Simulation summary

r²SCAN predicts that a neutral Fe vacancy in Ba3HfFe2O9 [P-3m1] (30-atom cell, from the pure elements) has a defect formation energy of 7.72 eV.